BEEF-vdW run on BaCaZnIn (110) surface [F-43m], 8.3 Å thick finished: work function φ = 3.18 eV
PET-MAD-S 1.6 (machine-learned potential) run on LaHfRh2 [P4/mmm] finished: compression modulus = 129 GPa
r²SCAN run on ordered GaAs0.5Sb0.5 [C2/m] finished: c-axis length = 7.017 angstrom, calculated density = 6.570 g/cm3, avg. NN distance rNN = 2.710 angstrom, average bond length from As to its 6 closest atoms = 2.652 angstrom
HSE run on BaCN2 [R-3c], Ca(Ba) defect, sublattice concentration 1/12 finished: substitutional energy = 0.05 eV
GGA-PBEsol run on Al3As2Sb [P1], neutral v(Al) defect (site 5 of 6), 24-atom supercell, referenced to the pure elements (remark: doubtful) finished: formation enthalpy = 3.59 eV
vdW-DF-cx run on ZnTiF6 [Fm-3m] finished: computed maximum gap around the Fermi energy = 4.756 eV, computed gap between the highest occupied and lowest unoccupied levels = 4.756 eV
GGA-PBEsol run on Sc3HfCu2 [P4/mmm] finished: single-crystal elastic constant C33 = 131.5 GPa, single-crystal elastic constant C44 = 55.11 GPa, VRH Poisson's ratio = 0.290, longitudinal wave speed cL in a polycrystal = 4.753 km/s, vt (polycrystal) = 2.587 km/s, Debye characteristic temperature from elastic data = 325.5 K
EAM (force field) run on Ta2MoPd [P4/mmm] finished: isotropic shear modulus μ (Hill approximation) = 64.23 GPa, Young's modulus (Voigt–Reuss–Hill average) = 175.1 GPa, single-crystal elastic constant C11 = 266.2 GPa, single-crystal elastic constant C12 = 182.0 GPa, single-crystal elastic constant C13 = 191.4 GPa, single-crystal elastic constant C33 = 260.6 GPa
TASK run on ordered In0.6Al0.4Sb [Cm], neutral v(Al) defect, supercell of 30 atoms finished: computed maximum gap around the Fermi energy = 0.983 eV, computed gap between the highest occupied and lowest unoccupied levels = 0.000 eV
HSE run on Cs2K3CuBi2 [R3m] finished: ΔHf = -0.38 eV atom⁻¹
BEEF-vdW run on AgCuHgSiSe4 [I-4], Bi(Hg) defect, sublattice concentration 1/4 (remark: doubtful) finished: total magnetic moment per cell = 0.398 μ_B, largest local magnetic moment (spin contribution) = 0.114 μ_B
GGA-PBEsol run on YScGa [Pnma] finished: lowest zone-centre optic mode frequency (negative when imaginary) = 78.29 cm-1
rMS-RPBEl run on Ta2WTiC4 [I-4m2] (remark: doubtful: it includes the strain energy of another functional's geometry) finished: ΔHf = -0.50 eV atom⁻¹
MACE-MPA-0 (machine-learned potential) run on MgZnGa2Al2O8 [Imm2] finished: ΔHf = -2.53 eV atom⁻¹
HSE06+D3(BJ) run on Sb13PSe14Te7 [R3] finished: computed maximum gap around the Fermi energy = 0.511 eV, computed gap between the highest occupied and lowest unoccupied levels = 0.511 eV
r²SCAN run on YFeF6 [Fm-3m], (001) surface, 4.1 Å film finished: magnetic moment per atom = 0.62 μ_B/atom